Relaxed structures from a DFT study of the etch step (*O)3SiF + HF(g) + NH3(g) → (*O)2SiF2 + *OH + NH3(g) (HF breaking the Si-O back bond, with NH3 as the proton's relay) on amorphous SiO2 with 4.1 F per nm²

They can include metastable forms, forms that only their symmetry keeps from distorting, and reference structures, such as a clean host or a free molecule. Many lattices were held, and may come from another functional. Learned potentials proposed many of the starting structures, and made any amorphous part.

A slab (7 F, 7 H, 54 O and 29 Si atoms), relaxed in r2SCAN+rVV10 with the first 34 atoms held:
97
Lattice="12.0481 0 0 -0.1842 12.0409 0 0 0 25" pbc="T T F"
H 6.495 8.504 6
H 1.397 2.37 6.221
H 5.891 4.253 6.189
H 11.44 11.547 6.236
O 0.269 11.59 6.618
O 0.771 2.226 6.933
O 8.161 3.645 7.092
H 10.634 4.226 7.212
Si 6.606 3.958 7.436
Si 6.571 8.685 7.449
Si 0.771 0.764 7.654
O 7.192 10.182 7.744
H 2.94 4.14 7.884
Si 9.444 3.98 8.027
O 5.941 2.668 8.148
O 7.549 7.546 8.092
O 5.076 8.57 8.086
O 2.237 0.405 8.21
O 6.488 5.182 8.481
O 9.145 0.083 8.704
O 11.695 0.874 8.784
O 9.067 5.368 8.81
O 3.884 10.753 8.875
O 9.703 2.679 8.951
Si 7.654 6.183 8.968
Si 7.948 10.878 9
Si 3.326 0.06 9.346
Si 10.2 1.178 9.301
Si 4.285 9.267 9.312
O 8.806 9.659 9.647
O 2.968 8.441 9.835
O 6.863 11.426 10.101
O 5.329 9.28 10.562
O 2.308 11.819 10.685
Si 2.939 4.268 9.351
O 2.959 5.867 9.499
Si 5.342 2.521 9.644
O 4.481 1.149 9.659
O 4.307 3.703 10.001
O 1.703 3.577 10.18
O 7.359 6.476 10.528
O 6.596 2.672 10.647
Si 2.86 7.024 10.592
O 10.254 1.04 10.906
Si 9.291 9.539 11.192
O 1.446 6.804 11.357
O 10.848 9.885 11.377
O 4.158 7.039 11.577
Si 1.275 3.25 11.724
Si 7.175 11.546 11.708
O 11.712 3.062 11.798
O 9.007 8.066 11.771
O 9.031 3.138 11.923
Si 4.985 8.408 11.92
Si 10.363 2.195 12.043
Si 7.493 2.566 11.99
Si 7.693 7.143 11.951
O 8.439 10.609 12.047
Si 2.061 0.281 12.151
O 7.72 0.983 12.185
O 2.039 1.904 12.242
O 0.369 11.79 12.325
O 6.426 7.991 12.51
O 1.69 4.528 12.66
Si 11.656 10.412 12.669
Si 1.229 6.081 12.795
O 6.017 11.091 12.755
O 4.023 9.248 12.905
O 8.043 6.034 13.065
O 0.624 9.224 13.068
O 6.655 3.243 13.183
O 2.805 11.616 13.275
O 11.744 6.133 13.361
O 10.407 1.474 13.487
O 2.04 7.052 13.836
O 10.674 10.852 13.891
H 7.115 3.406 14.015
Si 3.442 10.305 13.99
Si 1.308 8.439 14.32
Si 6.153 10.974 14.376
Si 10.745 0.298 14.535
Si 8.386 6.018 14.628
F 7.031 9.72 14.754
Si 11.337 6.582 14.881
O 2.376 9.489 14.92
O 4.657 10.791 14.938
O 7.04 0.219 15.033
F 8.518 4.498 15.035
O 9.748 6.795 14.973
F 0.079 0.642 15.214
O 0.095 7.937 15.289
F 7.227 6.638 15.475
O 9.621 0.268 15.681
F 11.744 5.427 15.87
Si 8.133 0.631 16.137
F 7.991 2.178 16.356
F 7.652 11.951 17.495

A slab (7 F, 7 H, 54 O and 29 Si atoms), relaxed in r2SCAN+rVV10 with the first 34 atoms held:
97
Lattice="12.0481 0 0 -0.1842 12.0409 0 0 0 25" pbc="T T F"
H 6.495 8.504 6
H 1.397 2.37 6.221
H 5.891 4.253 6.189
H 11.44 11.547 6.235
O 0.269 11.591 6.618
O 0.771 2.226 6.933
O 8.161 3.645 7.092
H 10.633 4.226 7.212
Si 6.606 3.958 7.436
Si 6.571 8.685 7.449
Si 0.771 0.764 7.654
O 7.192 10.182 7.744
H 2.94 4.14 7.884
Si 9.444 3.98 8.027
O 5.941 2.668 8.148
O 7.549 7.546 8.092
O 5.076 8.57 8.086
O 2.237 0.405 8.21
O 6.488 5.182 8.481
O 9.145 0.083 8.704
O 11.695 0.874 8.784
O 9.067 5.368 8.81
O 3.884 10.753 8.875
O 9.703 2.679 8.951
Si 7.654 6.183 8.968
Si 7.948 10.878 9.001
Si 3.326 0.06 9.347
Si 10.2 1.178 9.301
Si 4.285 9.267 9.312
O 8.806 9.659 9.647
O 2.968 8.441 9.835
O 6.863 11.426 10.101
O 5.329 9.28 10.562
O 2.308 11.819 10.685
Si 2.939 4.271 9.35
O 2.963 5.869 9.497
Si 5.337 2.52 9.638
O 4.478 1.15 9.659
O 4.307 3.703 10.005
O 1.706 3.578 10.178
O 7.356 6.487 10.523
Si 2.861 7.025 10.592
O 6.581 2.664 10.652
O 10.261 1.038 10.904
Si 9.28 9.54 11.198
O 1.449 6.8 11.356
O 10.833 9.907 11.384
O 4.161 7.038 11.575
Si 1.282 3.253 11.724
Si 7.165 11.554 11.709
O 11.721 3.066 11.794
O 9.008 8.066 11.779
O 9.037 3.144 11.858
Si 4.997 8.402 11.922
Si 10.366 2.206 12.032
Si 7.514 2.576 11.975
Si 7.706 7.125 11.961
Si 2.059 0.282 12.149
O 8.418 10.605 12.052
O 7.711 0.993 12.19
O 2.056 1.909 12.241
O 0.364 11.807 12.329
O 6.432 7.97 12.519
O 1.71 4.53 12.657
Si 11.642 10.433 12.676
Si 1.231 6.081 12.796
O 5.995 11.123 12.754
O 4.033 9.242 12.908
O 8.067 5.977 13.02
O 0.614 9.244 13.062
O 6.84 3.323 13.236
O 2.806 11.613 13.268
H 5.913 3.189 13.442
O 11.751 6.117 13.363
O 10.398 1.489 13.473
O 2.032 7.064 13.833
O 10.662 10.875 13.896
Si 3.437 10.298 13.987
Si 1.287 8.448 14.313
Si 6.128 11.043 14.38
Si 10.694 0.32 14.538
F 9.305 4.221 14.488
Si 8.612 5.633 14.484
F 7.062 9.836 14.776
Si 11.338 6.568 14.885
O 2.365 9.49 14.913
O 4.641 10.797 14.94
O 6.937 0.338 15.017
O 9.737 6.703 14.956
F -0.001 0.667 15.271
O 0.064 7.951 15.268
F 7.437 5.639 15.515
O 9.521 0.288 15.634
F 11.81 5.452 15.89
Si 8.063 0.759 16.091
F 7.998 2.314 16.265
F 7.744 0.095 17.475
